First-principles data

## Al3As3In2P2 [Cm, No. 8]
HSE06@PBE results
theoretical lowest direct band-gap energy E_dir: 1.789 eV

## AlGaN2 [Pmc21, No. 26]
HSE06@PBE results
theoretical lowest direct band-gap energy E_dir: 4.562 eV

## SSe3W2, nanosheet, +3% in-plane uniaxial strain perpendicular to the shortest lattice vector, other dimensions fixed
GFN1-xTB (tight binding) results
theoretical lowest direct band-gap energy E_dir: 1.842 eV

## AlGaN6Sc4 [C2/m, No. 12], (001) plane strained biaxially by +2.4%
GGA-PBEsol results
theoretical lowest direct band-gap energy E_dir: 1.424 eV